crystal	space group	case	functional	remark	highest zone-center phonon [cm-1]
In2Ge2S7	Fd-3m, no. 227	-	SevenNet-0 (machine-learned potential)	without LO-TO splitting	400
Cd4Bi3SbO14	C2/m, no. 12	-	SevenNet-l3i5 (machine-learned potential)	without LO-TO splitting	738
LiSc4Ir2	R-3m, no. 166	-	PBEsol	without LO-TO splitting	401
Fe2Co2Ga	R-3m, no. 166	-	LDA	without LO-TO splitting	290
Fe2NiRhGe8	Immm, no. 71	-	SevenNet-l3i5 (machine-learned potential)	without LO-TO splitting	314
Si2H2Cl4	P21/c	at 2 GPa	r²SCAN+rVV10	without LO-TO splitting	2317
Cu2GeSSe2	Cmc21	-	PET-MAD-S 1.6 (machine-learned potential)	without LO-TO splitting	311
Fe7Pd	Pmmm, no. 47	-	r2SCAN	without LO-TO splitting	295
Al4P2AsSb	P3m1, no. 156	-	optPBE-vdW	without LO-TO splitting	418
Ni2AgIr4	Imm2, no. 44	-	PET-OMat-S (machine-learned potential)	without LO-TO splitting	230
HfPt6Ge6	P6/mmm, no. 191	-	PBEsol	without LO-TO splitting	264
HfPd2In	P4/mmm, no. 123	uniaxially strained by +1.5% along [100]	PBEsol	without LO-TO splitting	166
CuAl3P2Se2	P-4m2, no. 115	-	PBEsol	without LO-TO splitting	444
Ta2Mn	I4/mmm, no. 139	-	PET-OMat-S (machine-learned potential)	without LO-TO splitting	250
Rh2Cu7	Fmmm, no. 69	-	SevenNet-l3i5 (machine-learned potential)	without LO-TO splitting	237
RbLuTe2	P63/mmc, no. 194	-	BEEF-vdW	without LO-TO splitting	144